Calculated properties

tetragonal Ba2AlNbO6 (#123), neutral O-site vacancy (V_O) (next to 1 Al and 1 Nb), 30-atom supercell | PBE | mean radial displacement of the defect's first coordination shell (positive outward) 0.124 Å | max. displacement of host atoms 0.150 Å
Al4P3As (R3m), Te substituting for P (site 2 of 3), 1 in 12 | MACE-MPA-0 (machine-learned potential) | substitutional energy 0.89 eV
Cu2H (C2/m), neutral H vacancy, 36-atom cell | r2SCAN | electronic DOS in a window of about ±0.4 eV centered on the Fermi energy 0.176 states/eV per atom
monoclinic Al2Ga2CO4 (#9) | MACE-MPA-0 (machine-learned potential) | mean atomic volume 13.2 Å3/atom
HfTi3N4 (C2/m), neutral O interstitial, 32-atom cell | PBEsol | max. displacement of host atoms 0.359 Å
rhombohedral CrFeO3 (#148), neutral Fe antisite on the Cr site (Fe_Cr), 40-atom supercell | r2SCAN+rVV10 | net magnetic moment of the simulation cell (spin only) 14 μB | largest atomic spin magnetic moment 3.773 μB
trigonal Ge2PbC3 (#156) | LDA | calculated energy gap 0.00 eV
orthorhombic Nb2CN (#44) | r2SCAN | unit-cell parameter a 3.003 Å | b lattice parameter 5.721 Å | lattice parameter c 5.203 Å
triclinic Zn4Si3GeN8 (#1), neutral Si-site vacancy (V_Si) (site 2 of 3), 32-atom supercell, elemental reference states | MACE-MPA-0+D3(BJ) (machine-learned potential) | formation enthalpy 11.14 eV
trigonal Pt2SSeTe2 (#156), two-dimensional structure, layer count 1 | PBE+D3(BJ) (remark: doubtful) | CBM depth below vacuum 4.76 eV
Co (Fm-3m), neutral N interstitial, 27-atom cell, from the pure elements | MACE-MPA-0 (machine-learned potential) | formation enthalpy 0.73 eV
TiSn2Si3O12 (P2) | PBEsol (remark: doubtful) | hole eff. mass (directional harmonic avg.) 6.012 mₑ
Hf2SnS6 (P-1) | LDA | calculated energy gap 0.58 eV
cubic HfSc3N4 (#221), O on the N site (O_N) (next to 2 Hf and 4 Sc), 1 in every 16 substituted | PBE | substitutional energy -2.09 eV
FeNi2 (Pmmm) | MACE-MPA-0 (machine-learned potential) | G_VRH 89.31 GPa | Young's modulus (Voigt–Reuss–Hill average) 231.6 GPa | Poisson's ratio ν_H in the Hill approximation 0.297 | polycrystalline longitudinal sound velocity 6.024 km s⁻¹ | v_t (polycrystal) 3.239 km s⁻¹ | Debye temperature from elastic wave velocities 480.3 K
rhombohedral RbLaS2 (#166), neutral S-site vacancy (V_S), 28-atom supercell, elemental reference states | SevenNet-0 (machine-learned potential) | formation enthalpy 3.38 eV